Computed values

bcc SF6 in Im-3m (at 8 GPa) was studied in r2SCAN+D3(BJ), where its calculated direct band gap equals 7.278 eV.

Within SOGGA, tetragonal manganese boride (Mn$_{3}$B) in I$\bar{4}$2m (remark: doubtful: it includes the strain energy of another functional's geometry) is found to have an enthalpy of formation of -0.38 eV per atom.

monoclinic Ti$_{2}$Si$_{2}$O$_{7}$ in C2/m was studied in LDA, where its net magnetization equals 0.07 μ_B/atom.

orthorhombic SiH$_{3}$BrClF in Pnma was studied in HSE06+D3(BJ), where its atomic volume equals 18.9 Å3/atom.

Within r2SCAN+D3(BJ)-ATM, C4H12F4O2Se2Sn2 in P-1 (at 1 GPa) is found to have an electron effective mass of 1.40 m_e.

Within r2SCAN, cubic cesium thallium chloride (CsTlCl$_{3}$) in Pm$\bar{3}$m is found to have an atomic volume of 33.5 Å3/atom.

Within GLLB-SC, monoclinic Sn$_{2}$HfS$_{4}$Se$_{2}$ in C2/m is found to have a calculated direct band gap of 1.536 eV.

monoclinic lithium lutetium niobium oxide (LiLu$_{2}$NbO$_{6}$) in P2$_{1}$/c (-0.8% (010) biaxial strain) was studied in r2SCAN+SOC, where its strain energy E$_{s}$ equals 0.777 meV atom⁻¹ and its average in-plane stress (tensile positive) equals -1.365 GPa.

Within MS-PBEl, tetragonal FePt$_{2}$Ga intermetallic in P4/mmm is found to have a net magnetization of 0.79 μ_B/atom.

Ba2NiAg3Si2 in P3m1 was studied in r2SCAN, where its atomic volume equals 23.9 Å3/atom.

Within HSE06, rock-salt CdO (+2% (110) biaxial strain) (remark: doubtful) is found to have a calculated band gap of 0.78 eV. In the lab, unstrained CdO (Fm-3m) shows an optical gap of 2.1 eV (mostly optical values, may exceed electronic gap).

orthorhombic CH$_{4}$N$_{2}$Se in P2$_{1}$2$_{1}$2 was studied in DD-r2SCANH, where its calculated direct band gap equals 5.816 eV.